Formula	Space group	Functional	Highest zone-centre vibration of the computed cell [cm⁻¹]	Energy of mixing from LiAgS and LiNaS in the F-43m structure [meV/atom]
tetragonal Li2NaAgS2	P-4m2	SevenNet-0 (machine-learned potential)	304.6	-11.23